DD-r2SCAN run on monoclinic HfO2, La_Hf–Li_i complex, most stable geometry for each charge state (remark: not checked against measurements) finished: lowest principal elastic dipole moment at charge 0 (positive sign: defect expands the lattice) = 19.0 eV, intermediate eigenvalue of the elastic dipole tensor in charge state 0 (positive for lattice expansion) = 22.3 eV, elastic dipole tensor, max. principal value (q = 0, > 0 for expansion) = 31.5 eV
RPBE on rescaled r2SCAN geometries run on CuAl2 (I4/mcm, no. 140), W_Al-O_i pair, theta-phase crystal structure, 96 atomic sites per supercell (remark: not checked against measurements; the interaction reaches far, so further shells and periodic images may matter) finished: maximum binding energy among the configurations examined (attraction positive) = 0.186 eV
PBE0-D3(BJ) on r2SCAN+rVV10 geometries run on GeSe2 glass, reaction Ge-Se + HBr → Ge-Br + H-Se of one molecule with one Ge-Se bond, for one 2.39 Å Ge–Se bond chosen for its low-energy transition state, attacked Ge coordinated by 4 Se, leaving Se by 2 Ge, Ge–Se–Ge angle 103° (remark: the same calculation in r2SCAN+rVV10 missed its lab check on reaction energies; a learned potential made the glass; counted from a lower form of the glass) finished: energy of the product minus that of the free molecule plus the empty glass = -0.22 eV
PBE0-D4//rev-vdW-DF2 run on crystalline Cr(C5H5)(CO)3H, molecular solid, space group: P21/c, formula units per primitive cell: 4 (remark: the same calculation in rev-vdW-DF2 missed its lab check on differences between like compounds; melting and decomposition are ignored; this method overstates metal-organics' vapor pressures, on average over tenfold) finished: log10 of the 0 °C saturation vapor pressure in Pa = 0.7, log10 of the 25 °C saturation vapor pressure in Pa = 1.9, log10 of the 50 °C saturation vapor pressure in Pa = 3.0, log10 of the 100 °C saturation vapor pressure in Pa = 4.6, sublimation temperature at 1 Torr vapor pressure = 302 K
r2SCAN+rVV10 run on anatase TiO2 with 1 Bi for Ti and 1 F for O in 16 formula units, lowest arrangement found, stress-free (remark: this method missed its lab check; the rutile cell can't hold a distortion that may lower it; these methods wrongly put other TiO2 phases below rutile) finished: total energy with respect to the rutile phase = -2.2 meV per formula unit
r2SCAN meta-GGA run on Ru (P63/mmc, no. 194), Cu-Cl complex (substitutional Cu and off-center substitutional Cl on two Ru sites), 2.81 Å pair in a 96-site cell, parent sites 2.71 Å apart, 1 host atom common to both first shells, Cl–Ru coordination number 3 finished: shortest Cl-Ru interatomic distance = 2.31 Å, Cl off-site displacement = 0.53 Å
ωB97M-V/SMD//B3LYP-D4 run on Si–Si bond cleavage in the silicon cluster model SiH2F-SiH3 by HF and H3O⁺ in aqueous solution, extra explicit H2O: 3, etchant: 1 mol/L, preassociated, mechanism: associative (remark: this method missed its lab check) finished: Gibbs free energy of the reactant complex relative to the separated reactants at 25 °C = 34.1 kJ/mol, free energy of the adduct intermediate relative to the isolated reactants at 25 °C = 42.4 kJ/mol, free energy of the second transition state (Si–Si bond breaking with hydrogen transfer) with respect to the isolated reactants at 25 °C = 115.5 kJ/mol, free energy of the product complex with respect to the isolated reactants at 25 °C = -97.2 kJ/mol
PBEsol ΔSCF on r2SCAN+rVV10 geometries run on bare Cu(111), I atom (bonded to 3 Cu of the surface; one of 3 alike) of reacted GaI3 (split into GaI (on Cu) and 2 × I (on Cu)), coverage 1.14 per nm² (remark: its lab check passed, but had no case like this; other products may be lower) finished: binding energy of the I 3d5/2 photoemission line (zero at the Fermi level, calibrated using one measured line) = 619.43 eV
r2SCAN meta-GGA run on interfacial Si vacancy (V_Si) at SiO2/Si(001), model 3, 3.4 Å into the Si from interface 1, at a site bonded to 4 Si (remark: one site in one model; one charge is only metastable; includes a wider rearrangement of the stack; the same calculation in HSE06 missed its lab check) finished: trap energy ET − EV for the -1/-2 transition, referenced to the Si valence band = 1.03 eV
r2SCAN ΔSCF on HSE06 geometries run on a-Al2O3/a-InGa3Zn2O8 stack, O atom (bonded to 2 Al at 1.77 to 1.78 Å and 1 Ga at 1.83 Å; 2.4 Å from the defect's centre; 0.2 Å into the amorphous Al2O3 from the interface) at an O vacancy (charge 0; 1.9 Å into the amorphous Al2O3 from the interface) in a stack (remark: atoms' shifts narrowly missed their lab check; one small model of the interface) finished: O 1s chemical shift relative to the same atom in the absence of the defect = 0.25 eV
TASK run on O interstitial near the amorphous ZrO2/amorphous Al2O3 interface, 5.1 Å deep in the amorphous Al2O3 measured from interface #2, number of bonds: 2 to O for charge +2 e, 3 to Al for charge -2 e (remark: one site in one model; the defect moves or rebonds away from this site; its depth differs with its charge; the same calculation in HSE06 missed its lab check) finished: effective correlation energy U (negative for negative-U behavior), charge state +1 = -0.32 eV, effective correlation energy U (negative for negative-U behavior), charge state 0 = 0.98 eV
LAK on r2SCAN geometries run on a-GaZnO (Ga:Zn = 1:1), O atom (neighbours Ga at 1.84 Å (which has 4 O), Zn at 1.92 Å (3 O), Zn at 1.93 Å (4 O); 2.82 Å from the defect) at an O vacancy holding one H (charge -1; as H on metal; the missing O was bonded to 1 Ga and 3 Zn; nearest metals Zn at 1.7 Å, Zn at 1.9 Å, Ga at 2.2 Å, Zn at 2.6 Å and Ga at 3.2 Å) (remark: such values missed their lab check; a learned potential made the glass; metals trap two of the electrons) finished: oxygen-17 quadrupolar coupling C_Q = 4.15 MHz, EFG tensor asymmetry = 0.55
ωB97M-V/SMD//B3LYP-D4 run on Si–O bond cleavage in SiF3-OSn(OH)3 (tin silicate cluster model) by OH⁻ in aqueous solution, 3 additional explicit H₂O, etchant at 1 mol L⁻¹, associative reaction path (remark: this method missed its lab check; the change with temperature is unreliable; the metal has fewer neighbors than in many solids, so may react far more easily than its film; the metal may hold too few waters; forms with a further bridge, which can be much lower, were left out) finished: Gibbs energy of activation at 80 °C taken as the largest increase from the reactants or any preceding minimum = 32.6 kJ/mol, lg(k/s⁻¹) per bond from Eyring theory at 80 °C and c(etchant) = 1 mol/L = 8.0
DFT (PBEsol) run on Bi_4/TaC(100) (clean surface), unreacted with the surface (remark: the same calculation in r2SCAN+rVV10 missed its lab check) finished: flat-lying to heaped or upright conversion energy = 0.91 eV
ωB97M-V//r2SCAN+rVV10 run on BCl3 adsorbed on hydroxylated α-quartz SiO2(10-10) (7.6 vicinal SiOH nm⁻²), adsorbed without dissociation, 0.76/nm² (remark: the same calculation in r2SCAN+rVV10 missed its lab check) finished: binding energy to the surface (negative if bound) = -0.75 eV
r2SCAN ΔSCF on r2SCAN+rVV10 geometries run on bare Si(111), with adatoms and rest atoms (2×2), Si atom (in C3H9Si; bonded to 3 C, and to Si of the surface) of reacted SiMe3Cl (split into C3H9Si (on Si) and Cl (on Si)), coverage 0.65 per nm² (remark: its lab check passed, but had no case like this; the real surface's full reconstruction is left out; other products may be lower) finished: BE(Si 2p3/2) relative to E_vac of the surface prior to adsorption (single-line experimental calibration) = 104.61 eV, Si 2p3/2 core-level shift with respect to the substrate line = 0.53 eV, initial-state Si 2p3/2 chemical shift referenced to the substrate signal = -0.52 eV, final-state (screening) contribution to the Si 2p3/2 binding energy shift from the substrate line = 1.05 eV